Calculated properties

* OZn, N interstitial (N_i), charge +2, spin 1/2, about Cs symmetry, nucleus: O with 1 N at 1.33 Å and 3 Zn at 2.15 to 2.20 Å, 1.33 Å from the atom with the most spin: hybrid DFT (HSE06) (remark: this charge is never the stable one) ¹⁷O A-tensor eigenvalue of smallest magnitude 9.60 MHz, ¹⁷O A-tensor eigenvalue of intermediate magnitude 12.4 MHz, ¹⁷O principal hyperfine coupling constant (largest in magnitude) -81.2 MHz, core-polarisation term of the isotropic ¹⁷O HFCC 23.3 MHz
* amorphous indium gallium zinc oxide with an atomic ratio of In:Ga:Zn = 1:3:6, Zn atom (bonded to 4 O; 3.97 Å from the defect) at interstitial H (charge -1; as H on metal; nearest metals Ga at 1.6 Å, Zn at 2.1 Å, In at 2.7 Å, Zn at 3.2 Å and Ga at 3.3 Å): DFT (r2SCAN) (remark: not checked against measurements; a learned potential made the glass; usually not the lowest form at this charge; includes a lasting rearrangement of the glass; without the cell's charged background, about 0.2 eV higher per unit of positive charge; with the core hole its sign may differ) initial-state zinc 1s core-electron binding energy minus its mean value in the film without defects -0.28 eV, initial-state Zn 1s core-level binding energy shift relative to the same atom in the defect-free structure -0.01 eV
* clean C54 TiSi2(001) surface, surface Ti atom (bonded to 8 Si, and to F of the adsorbate; 0.1 Å above the adsorbate-free surface's top heavy atom) beside reacted WF6 (split into F4W (on Si and Ti), F (on Si and Ti) and F (on Ti)), 0.64 nm⁻² coverage: RPBE ΔSCF on r2SCAN+rVV10 geometries (remark: its lab check passed, but had no case like this; the thin slab distorts; the surface is metastable, as it has a lower form; its calibration, in a metal, may not carry over; other products may be lower) BE(Ti 2p3/2) relative to the Fermi edge with single-line experimental calibration 454.14 eV
* monoclinic HfO2 [P21/c], H–F complex (H_i–F_i), charge 0, atom: Hf with 7 O at 2.05 to 2.35 Å and 1 F at 2.31 Å, 2.3 Å from the defect: HSE06 ΔSCF on r2SCAN geometries (remark: such values missed their lab check, which had only other elements; the frozen core may make Hf's shifts 10 to 20% too large) Hf 4f binding energy shift with respect to the pristine bulk 0.35 eV
* H_i in a-In-Ga-Zn-O (In:Ga:Zn = 3:1:2), site-averaged value: HSE06 (relaxed in HSE06) (remark: a learned potential made the glass; not checked against measurements; some of its traps are shallow in r2SCAN, and may ionise in a larger cell) E(OH beside 2 trapped e⁻) − E(hydride) at charge -1 -0.26 eV
* clean GaN(000-1)-(2×2) with Ga adatoms, reaction GaH(g) → GaH* (adsorption of a growth species), A = 1.05 nm² per surface cell: r2SCAN+rVV10 (remark: not checked against measurements; a bond of the slab itself opens; includes a rearrangement of the surface) adsorption energy E_ads (negative if bound) -3.44 eV
* GaAs (space group F-43m) doped with 8.1×10²⁰ cm⁻³ Cd occupying 3.7% of the Ga sublattice, neutral dopants arranged periodically, fixed undoped r2SCAN cell, without spin-orbit interaction: TASK on r2SCAN geometries (remark: the same calculation in HSE06 missed its lab check) theoretical bandgap shift upon doping, measured between the host-like band edges -0.112 eV
* elementary step Al(CH3)ClF* → Al(CH3)Cl* + F* at the Al/Rh-terminated (110) surface of RhAl: optB88-vdW//rev-vdW-DF2 (remark: this method puts whole depositions too far uphill) energy of reaction with all species adsorbed separately 0.68 eV
* CF/CoSi2(111) adsorption system, bare substrate with Si-Co-Si trilayer termination, adsorbed as the whole molecule, 0.91 per square nanometre: r2SCAN+rVV10 (remark: not checked against measurements; at best metastable, as a reacted form is lower in r2SCAN+rVV10; a bond of the surface opens) adsorption energy (negative if bound) -4.36 eV
* one Sr atom on free-standing graphene with a 21.8° tilt boundary of pentagons and heptagons, where it lands: r2SCAN+rVV10 atoms-in-molecules (AIM) charge on Sr 1.52 e, μ_Sr (Hirshfeld) 0.00 μ_B, net spin moment 0 μ_B, shortest Sr-C distance 2.60 Å
* B2Mo2Ni [Immm], r2SCAN-relaxed structure, a < b < c: LAK ballistic conductance per unit area across the (111) plane 0.445 ×10¹⁵ S/m²
* monoclinic ZrO2 [P21/c], Pt on Zr's site, with the pure elements as reservoirs: r2SCAN with HSE06 band edges (remark: not checked against measurements) energy of defect formation with the Fermi level at the gap centre 10.50 eV, thermodynamically stable charge state at EF = E_VBM + Eg/2 0.00 e